the gas-phase reaction Cu(iPr-fmd)2 → Cu(iPr-fmd) + iPr-fmd (iPr-fmd: N,N'-diisopropylformamidinato) was studied in PBE0-D3(BJ), where its length of the Cu-N bond to the dissociating ligand before dissociation equals 2.012 angstrom, its total Wiberg-Mayer bond index to the leaving ligand equals 0.63, its Bader charge of the leaving ligand in the reactant equals -0.55 e and its vertical electronic dissociation energy (unrelaxed fragments) equals 308 kJ mol⁻¹.